Calculated properties

Within transition-state theory on r2SCAN+rVV10, (cyclopentadienyl)tris(dimethylamido)hafnium adsorbed on a full inhibitor layer of (dimethylamino)dimethyl(octyl)silane (bound by SiMe2(nOct)(NMe2) + H* → SiC10H23* + C2H7N; 2.8 per nm²) on amorphous SiO₂ with 4.1 OH/nm² (A = 1.45 nm², P = 10 Pa) (remark: not checked against measurements; one patch of a glass that a learned potential made; the slab has a lower form; with estimated vibrations) is found to have a log10 of the fractional coverage of physisorbed or chemisorbed intact molecules in equilibrium with the gas at 250 °C, not counting reactions of -5.8.

The reaction [C6H17N2Si]* + HfCp2Me2 → Me* + [C6H17N2Si]Hf(C5H5)2Me* (HfCp2Me2 = bis(cyclopentadienyl)dimethylhafnium) at a full inhibitor layer of bis(dimethylamino)dimethylsilane (bound by SiMe2(NMe2)2 → SiC6H17N2* + ½ H2; 1.9 per nm²), less one molecule per cell, on bare Ru(0001) (1.57 nm² cell) was studied in optB88-vdW//r2SCAN+rVV10 (remark: not checked against measurements), where its reaction energy to the adsorbed products, relative to the separated reactants equals 0.27 eV.

The reaction Hf(NMe2)4 → HfC8H24N4(H)* (in which the surface's O-H bond parts, with what it took from the surface in brackets; Hf(NMe2)4 = tetrakis(dimethylamido)hafnium) at a full inhibitor layer of benzotriazole (bound by benzotriazole + OH* → C6H4N3* + H2O; 4.2 per nm²) on amorphous HfO2 with 6.7 OH per nm² (1.19 nm² cell, gas at 10 Pa) was studied in transition-state theory on optB88-vdW//r2SCAN+rVV10 (remark: not checked against measurements; a product has no bond to the surface, and might desorb; includes a rearrangement of the surface; one patch of a glass that a learned potential made; other bonds change too; the inhibitors move aside, over an unknown barrier; with estimated vibrations), where its common logarithm of the rate coefficient for the reverse process (per second) at 250 °C equals -6.8.

Trimethylgallium adsorbed on a full inhibitor layer of butanethiol (bound by BuSH → C4H9S* + ½ H2; 5.6 per nm²) on pristine (100) surface of TiN (lateral cell area: 1.78 nm²) was studied in r2SCAN+rVV10 (remark: its electronic state is in doubt; the reference layer relaxed to a lower form), where its smallest separation between an Ga atom of the molecule and an H atom of an inhibitor equals 2.43 Å, its z(Ga, precursor) − z(top heavy atom, undisturbed layer) equals 2.8 Å and its net Bader charge of the adsorbed molecule equals -0.01 e.

Within transition-state theory on r2SCAN+rVV10, the reaction Ru(tmm)(CO)3 → Ru(tmm)(CO)2* + CO* (Ru(tmm)(CO)3 = tricarbonyl(trimethylenemethane)ruthenium) at a full inhibitor layer of aniline (bound by aniline → C6H6N* + ½ H2; 2.7 per nm²) on bare W(110) (1.48 nm² cell, gas at 10 Pa) (remark: not checked against measurements; the product can fall back, so it assumes a further step that takes 1 s; with estimated vibrations) is found to have a lg(r_net / s⁻¹) per site, competing pathways excluded, T = 150 °C of 1.4, a lg(r_net / s⁻¹) per site, competing pathways excluded, T = 250 °C of -2.1 and a lg(r_net / s⁻¹) per site, competing pathways excluded, T = 350 °C of -4.5.

Within transition-state theory on rev-vdW-DF2//r2SCAN+rVV10, tricarbonyl(trimethylenemethane)ruthenium adsorbed on a full inhibitor layer of trichloro(propyl)silane (bound by Si(nPr)Cl3 → SiC3H7Cl2* + Cl*; 2.0 per nm²), less one molecule per cell, on bare Cu(111) slab (lateral cell area: 1.48 nm²) (remark: not checked against measurements; with estimated vibrations) is found to have a log10(k_des/s⁻¹) for molecular desorption at 150 °C of 11.2 and a log10(k_des/s⁻¹) for molecular desorption at 250 °C of 12.5.

The reaction N-H* + Hf(NMe2)4 → N-Hf(NMe2)3* + HNMe2 (Hf(NMe2)4 = tetrakis(dimethylamido)hafnium) at a full inhibitor layer of (dimethylamino)trimethylsilane (bound by SiMe3(NMe2) + H* → SiC3H9* + C2H7N; 2.5 per nm²), less one molecule per cell, on amorphous Si2N2O with 1.7 NH2, 3.4 OH and 3.4 NH per nm² (1.18 nm² cell, gas at 10 Pa) was studied in transition-state theory on optB88-vdW//r2SCAN+rVV10 (remark: not checked against measurements; its edge-sharing tetrahedra may be unusually reactive; one patch of a glass that a learned potential made; the slab has a lower form; with estimated vibrations), where its lg(r_net / s⁻¹) per site, competing pathways excluded, T = 150 °C equals -14.8, its lg(r_net / s⁻¹) per site, competing pathways excluded, T = 250 °C equals -13.7 and its lg(r_net / s⁻¹) per site, competing pathways excluded, T = 350 °C equals -13.0.

Within optB88-vdW//r2SCAN+rVV10, (cyclopentadienyl)indium adsorbed on a full inhibitor layer of (dimethylamino)trimethylsilane (bound by SiMe3(NMe2) → SiC5H14N* + ½ H2; 2.0 per nm²), less one molecule per cell, on bare Mo(110) slab (lateral cell area: 1.54 nm²) (remark: not checked against measurements) is found to have an adsorption energy for molecular (undissociated) adsorption, negative if favorable of -2.02 eV.

Within ωB97M-V//r2SCAN+rVV10, the reaction Mo(CO)6 → Mo(CO)5* + CO at a full inhibitor layer of octylphosphonic acid (bound by OctPO3H2 → OctPO3H2*; 4.5 per nm²) on amorphous Al₂O₃ with 7.2 OH/nm² (lateral cell area: 1.11 nm²) (remark: not checked against measurements; a structure isn't fully relaxed; from a constrained structure, not a true saddle; one patch of a glass that a learned potential made; the reference layer relaxed to a lower form; the slab has a lower form) is found to have a TS energy relative to separated reactants of 6.05 eV and an activation energy E_a referenced to the adsorbed state of 6.63 eV.